Calculated properties

Crystal  Case  Method  Remark  Result
tetragonal Na₂HgO₂ (110)/cubic GaAs (110)  -  r²SCAN+rVV10  -  ideal work of separation (W_sep) 0.62 J/m2; d_min (film–substrate) 1.92 Å; dipole-induced potential shift at the interface -2.25 eV
P42/mmc PtS(101) on F-43m BP(110)  -  r²SCAN+rVV10  -  ideal work of separation (W_sep) 1.38 J/m2; d_min (film–substrate) 1.92 Å; dipole-induced potential shift at the interface 0.32 eV
(010)-oriented NiSi contact on (001)-oriented silicon, with indium substituted for silicon at the interface  1.69×10¹⁴ per cm²  hybrid DFT (HSE06)  an idealized interface; the same calculation in r2SCAN failed its lab check  energy change on moving the impurity from bulk silicon to the interface -1.24 eV; segregation energy from bulk NiSi -0.52 eV; relative solute energy in bulk NiSi (solute in bulk Si taken as zero) -0.72 eV; change in the conduction-band Schottky barrier with dopant segregation (doped − undoped) 0.09 eV
Sc₂Pt/N-terminated diamond (001) Schottky contact  -  r²SCAN with HSE06 band edges  this method failed its lab check  φBn 3.55 eV; φBp 1.75 eV
CaBi₂/ZnTe (001) Schottky contact  -  r²SCAN with HSE06 band edges  this method failed its lab check  φBn 0.29 eV; φBp 1.67 eV
substitutional Ga on Ge or Si sites at the Si₀.₇₅Ge₀.₂₅/Si(001) interface  1.69×10¹⁴ per cm²  hybrid DFT (HSE06)  the alloy is an ordered stand-in  energy change on moving the impurity from bulk silicon to the interface -0.17 eV; segregation energy from bulk Si₀.₇₅Ge₀.₂₅ 0.04 eV; relative solute energy in bulk Si₀.₇₅Ge₀.₂₅ (solute in bulk Si taken as zero) -0.21 eV
cubic Mg₂Sn (111)/trigonal La₂O₃ (0001)  -  r²SCAN+rVV10  -  ideal work of separation (W_sep) 1.10 J/m2; d_min (film–substrate) 2.01 Å; dipole-induced potential shift at the interface 0.64 eV
cubic InAs (110)/orthorhombic LaOS (201)  -  r²SCAN+rVV10  -  ideal work of separation (W_sep) 0.72 J/m2; d_min (film–substrate) 2.13 Å; dipole-induced potential shift at the interface 0.98 eV
amorphous Zr0.6Zn0.4O1.6 on 4H-SiC  -  r²SCAN with hybrid band edges  a learned potential made the glass; this method failed a lab check: barrier for electrons  conduction band offset (CBO, Zr₀.₆Zn₀.₄O₁.₆ relative to 4H-SiC) 0.34 eV
Zn₀.₃₇₅Mg₀.₆₂₅S₀.₄₃₇₅Te₀.₅₆₂₅/InAs interface (substrate: InAs(110))  -  HSE06 with spin–orbit coupling  this method failed a lab check: barrier for electrons  conduction band step from Zn₀.₃₇₅Mg₀.₆₂₅S₀.₄₃₇₅Te₀.₅₆₂₅ to InAs -1.226 eV
LaSn₃/SiGe (001) Schottky contact  -  r²SCAN with HSE06 band edges  this method failed its lab check  φBn 0.39 eV; φBp 0.65 eV
crystalline NbTiC2 on amorphous HfO2  -  DFT (r2SCAN)  a learned potential made the glass  metal work function after separation from the dielectric 3.566 eV; work of adhesion Wad for rigid separation 1.775 J/m2